We ran HSE06 hybrid DFT on the (001) surface of Pd5Al2 in C2/c (10.7 Å film) (remark: doubtful: it includes the strain energy of another functional's geometry) and found that its E_surf is 1.61 J/m2. We ran optB88-vdW on a neutral Zn-on-Au antisite (next to 2 Ag, 3 Au and 7 Zn) in Au5Ag2Zn5 in C2/m (36-atom cell) (remark: doubtful) and found that its density of states N(E) averaged over approximately E_F ± 0.4 eV is 0.287 states/eV per atom. When LaGa3Al(100) in I4mm, tetragonal (4.5 Å thick film) is calculated with DFT (PBEsol), the E_surf is 0.91 J/m2. We ran r2SCAN meta-GGA on Ge5Sn2C in Cmm2, orthorhombic and found that its density of states N(E) averaged over approximately E_F ± 0.4 eV is 0.137 states/eV per atom. When a neutral vacant Ta site in SrTa2O6 in P4/mmm, tetragonal (36 atoms per supercell) is calculated with HLE16, the theoretical ε(lowest unoccupied) − ε(highest occupied) is 1.317 eV. When Cl substituting for O (4-fold site) in Na4MoN2O2 in P-1 (1 in 8) is calculated with DFT (PBEsol), the total spin moment m_s of the cell is 1 Bohr magnetons. When Co2PtNiAl2 in P4mm, tetragonal is calculated with vdW-DF2 (remark: doubtful: it includes the strain energy of another functional's geometry), the enthalpy of formation is -0.37 eV atom⁻¹. We ran SevenNet-l3i5 (machine-learned potential) on V2Al3 in P4/m, tetragonal and found that its second-order elastic constant C44 is 60.04 GPa, its Poisson's ratio (Hill) is 0.390, its polycrystalline longitudinal elastic wave velocity v_l is 6.403 km/s, its polycrystalline transverse sound velocity is 2.723 km/s and its Debye characteristic temperature from elastic data is 376.0 K. When the (110) surface of IrRh3 in Pmmm (10.9 Å film) is calculated with HSEsol+SOC (remark: doubtful), the density of states N(E) averaged over approximately E_F ± 0.2 eV is 0.945 states/eV per atom. We ran HSE06 hybrid DFT on Ba2SrCaO4 in P4/mmm, tetragonal (remark: doubtful: two programs disagree under PBEsol) and found that its ΔE_mix vs. Pm-3m Sr3CaO4 and Pm-3m Ba3CaO4 is 29.28 meV atom⁻¹. We ran DFT (PBEsol) on Ni2CuIn in I-4m2, tetragonal and found that its Debye characteristic temperature from elastic data is 330.1 K. When SrAg2GeSi in I4mm, tetragonal is calculated with DFT (PBEsol) (remark: without LO-TO splitting), the highest-frequency Γ mode without LO–TO splitting is 328 1/cm. When the (0001) surface of Sm2O3 in P-3m1 (5.8 Å film) is calculated with DFT (PBEsol), the net magnetic moment μ is 2.00 Bohr magnetons per atom. We ran HSE06 hybrid DFT on a neutral vacant Mo site in MoSi in P4/nmm, tetragonal (Mo-rich environment, 32 atoms per supercell) (remark: doubtful: it includes the strain energy of another functional's geometry) and found that its formation energy is 3.80 eV. When LaGa6(101) in P4/nbm, tetragonal (11.8 Å thick film) is calculated with DFT (PBEsol), the work function φ is 4.21 eV. We ran HSE03 on Ti4Ru(10-10) in R-3m, rhombohedral (5.1 Å thick film) and found that its theoretical band gap is 0.00 eV. When HfNi3Zn2 in P-3m1 is calculated with DFT (PBEsol), the second-order elastic constant C33 is 265.5 GPa, the second-order elastic constant C44 is 26.64 GPa, the Poisson's ratio (Hill) is 0.421, the polycrystalline longitudinal elastic wave velocity v_l is 4.433 km/s, the polycrystalline transverse sound velocity is 1.640 km/s and the Debye characteristic temperature from elastic data is 236.9 K. When a Ce atom occupying an Ac lattice site in AcIrH6 in R-3m, rhombohedral (1/4 substitution) is calculated with HSE06 hybrid DFT (remark: doubtful), the theoretical largest spacing between adjacent energy levels near the Fermi level is 3.654 eV. We ran DFT (PBEsol) on Co3NiAl3(11-20) in R3m, rhombohedral (5.3 Å thick film) and found that its net magnetic moment μ is 0.60 Bohr magnetons per atom. When the (100) surface of B5As3Sb2 in C2 (15.7 Å film) is calculated with HISS (remark: doubtful: it includes the strain energy of another functional's geometry), the E_surf is 1.99 J/m2. We ran SevenNet-l3i5 (machine-learned potential) on Ta10Nb(001) in C2/m, monoclinic (14.2 Å thick film) and found that its E_surf is 2.36 J/m2. When a neutral vacant La site (next to 1 At and 8 Cl) in La2Cl5At in Pm, monoclinic (32 atoms per supercell) is calculated with r2SCAN+rVV10 (remark: doubtful), the total spin moment m_s of the cell is 3 Bohr magnetons. When a neutral Se-on-Cu antisite in a sheet of CuBiSeTe (32 atoms per supercell) is calculated with PBEsol+D3 (remark: doubtful: the moment doesn't fit the electron count, so bands are partly filled on this k-mesh), the theoretical ε(lowest unoccupied) − ε(highest occupied) is 0.000 eV. When V substituting for Pt in 1T-PtS2 in P-3m1 (25% V) is calculated with rVV10 (remark: doubtful: the moment doesn't fit the electron count, so bands are partly filled on this k-mesh), the total spin moment m_s of the cell is 1.207 Bohr magnetons and the highest spin moment of any atom is 1.292 Bohr magnetons. When a neutral Li interstitial in BeB2C2 in Pmmn, orthorhombic (40 atoms per supercell) is calculated with r2SCAN meta-GGA, the maximum host-atom displacement Δr_max is 0.256 Å. When an ultrathin sheet of ZnB2C8N8 is calculated with HSEsol, the electron affinity is 3.99 eV. When Ca2SrFeO6 in I4/m, tetragonal is calculated with r2SCAN meta-GGA (remark: doubtful), the net magnetic moment μ is 0.40 Bohr magnetons per atom. When Fr3Ag3Sb2 in R-3m is calculated with r2SCAN meta-GGA, the incompressibility is 17 GPa. We ran DFT-LDA on a neutral vacant As site (next to 2 Cd and 2 Zn) in CsCdZn3As3 in Pmm2, orthorhombic (32-atom supercell, elemental reference states) (remark: doubtful: it includes the strain energy of another functional's geometry) and found that its formation energy is 1.63 eV. When a neutral N vacancy (site 2 of 7) in Ga4Al4N7P in Cm (32-atom cell, from the pure elements) is calculated with DFT (PBEsol), the formation energy is 3.79 eV. When an Al atom occupying a Ga lattice site in TiNb6Ga in Amm2, orthorhombic (1/4 substitution) is calculated with HSE06 hybrid DFT, the density of states N(E) averaged over approximately E_F ± 0.4 eV is 0.853 states/eV per atom. When a N atom occupying an O lattice site (site 1 of 4) in SrSnO3 in C2221, orthorhombic (1/24 substitution) is calculated with HSE06 hybrid DFT (remark: doubtful: it includes the strain energy of another functional's geometry), the substitution energy E_sub is 5.32 eV.